formula, symmetry, case, method, result
MoZrC2, "P4/mmm, no. 123", -, GGA-PBEsol, min. optical phonon freq. at Γ (imag. as negative) 175.4 1/cm
Fe7Pd, Im-3m, -, EAM (force field), longitudinal acoustic velocity (polycrystalline average) 5.684 km/s; polycrystalline transverse sound velocity 2.977 km/s; θ_D^el 432.6 K
KHgI3, Pm-3m, -, GGA-PBEsol, computed VBM–CBM gap 0.00 eV
Gd3Pt4Au7, Pnnm, -, PBE+U, largest single-site spin moment (m_max) 6.900 μ_B
Nb2Sr3O8, "R-3m, no. 166", -, GGA-PBEsol, mean atomic volume 15.4 Å³/atom
TaHfSiGe, "Pmm2, no. 25", -, GGA-PBE, ρ_calc 11.01 g/cm3; average nearest-neighbour interatomic distance 2.668 angstrom; a-axis lattice constant 3.727 angstrom; b lattice parameter 7.695 angstrom; unit-cell parameter c 4.839 angstrom; mean Ta-site bond distance (CN = 12) 2.924 angstrom
Ru2Cl3Br3, "Amm2, no. 38", +1.6% biaxial strain in the (001) plane, rVV10, density of electronic states g(E) within roughly 0.2 eV on either side of the Fermi level 0.777 states/eV per atom; ΔE vs. the undeformed cell 2.494 meV per atom; ⟨σ_∥⟩ (tension positive) 0.882 GPa
Zn3Mg4O7, "Cm, no. 8", -, SevenNet-l3i5 (machine-learned potential), isotropic shear modulus μ (Hill approximation) 79.48 GPa; Young's modulus (Voigt–Reuss–Hill average) 204.1 GPa; ν (Hill average) 0.284; longitudinal acoustic velocity (polycrystalline average) 7.359 km/s; polycrystalline transverse sound velocity 4.041 km/s; θ_D^el 625.1 K